ZnHgS2 in P3m1, No. 156 by Stillinger-Weber (force field) => softest optical mode frequency at q = 0 (negative if unstable) 29.28 1/cm
MoSSe, atomically thin sheet, both in-plane lattice constants changed by +2% by r2SCAN meta-GGA => softest optical mode frequency at q = 0 (negative if unstable) 202.5 1/cm
BaFCl in F-43m by DFT-LDA => softest optical mode frequency at q = 0 (negative if unstable) 101.3 1/cm, ε∞ (isotropic average) 2.796, orientationally averaged refractive index in the long-wavelength limit 1.672, birefringence Δn (ne − no) 0.000 [experimental value: BaFCl (tetragonal, P4/nmm): refractive index = 1.64 (single value)]
MoP in P-6m2, No. 187, -3% biaxial strain parallel to (10-10) by r2SCAN meta-GGA => softest optical mode frequency at q = 0 (negative if unstable) 423.4 1/cm
SnSiC2 in P3m1, No. 156 by MACE-MPA-0 (machine-learned potential) => softest optical mode frequency at q = 0 (negative if unstable) 163.4 1/cm
SnMg4N4 in P-43m, No. 215 by DFT (PBE) (remark: doubtful) => softest optical mode frequency at q = 0 (negative if unstable) 118.7 1/cm
Ti4GeSi in P-6m2 by PET-OMat-S (machine-learned potential) => softest optical mode frequency at q = 0 (negative if unstable) 149.3 1/cm
HfZrSiGe in Pmm2, No. 25 by PET-OMAD-S (machine-learned potential) => softest optical mode frequency at q = 0 (negative if unstable) -59.20 1/cm